First-principles data

La2Rh8As [Amm2] by r²SCAN → interband ε_2 at 3 eV 14, interband ε_2 at 5 eV 7.2
B2 TiIr by r²SCAN → interband ε_2 at 0.5 eV 59, interband ε_2 at 0.75 eV 34, interband ε_2 at 1 eV 24, interband ε_2 at 1.25 eV 18, interband ε_2 at 1.5 eV 14, interband ε_2 at 2 eV 17